Calculated properties

Calculations on Sr₄Li₃AgTe₄F₄ (#121) with r²SCAN yield a cell parameter a of 6.120 angstrom, a cell parameter along the c axis of 19.03 angstrom, a crystallographic density Dx of 4.966 g/cm3, a mean nearest-neighbour distance of 2.642 angstrom, a minimum first-shell distance around Li of 2.753 angstrom and a longest center-to-vertex distance in the Li coordination polyhedron of 3.060 angstrom.

Calculations on rock-salt CsF (Fm-3m) with LDA (remark: doubtful) yield a me* of 0.56 m₀.

With HSE06, we obtain for Sn₄Si₇C (#6) a D(E) averaged from about 0.4 eV below to about 0.4 eV above EF of 0.082 states/eV per atom.

Calculations on YScCS (#186) with PET-OMAD-S (machine-learned potential) yield a bulk modulus B of 113 GPa.

Calculations on Rh₄CuZnGa₂ (#123) (P4/mmm site ordering, fraction of unlike pairs = 67%) with PET-MAD-S 1.6 (machine-learned potential) yield a cell volume per atom of 13.2 A^3/atom.

Calculations on C₂₀H₁₆Br₄FeS₈Se₈ (#2) ([010] axis strained uniaxially by +1%) with optB88-vdW yield a D(E) averaged from about 0.4 eV below to about 0.4 eV above EF of 0.129 states/eV per atom, a spin polarization around the Fermi energy of -42.16 % and a maximum local spin moment of 3.580 Bohr magnetons.

With MACE-MPA-0 (machine-learned potential), we obtain for Ti₂SiMoC₄ (#156) a formation energy per atom of -0.02 eV atom⁻¹.

Calculations on Y₃AlTe₆ (#148) with SG4 yield a formation energy per atom of -1.08 eV atom⁻¹.